Q: What does transition-state theory on r2SCAN+rVV10 (no better than guessing on published processes) give for the initial uptake of HfCl4 after the inhibitor acetic acid (100 Pa; a layer with a one-molecule gap in each cell wherever it stays) on clean Pt(111) compared with amorphous SiO2 with an OH density of 4.1 nm⁻² (precursor gas at 10 Pa) (remark: this method missed its lab check on sticking probabilities; first steps on ideal surfaces, not a film's selectivity; one patch of a glass that a learned potential made; the slab has a lower form; this approach missed its lab check on selectivity; uptake on Pt(111) is rough; uptake on SiO2 may be too low)?
A: The log10 of the uptake rate ratio of Pt(111) to SiO2 at 150 °C is 0.0.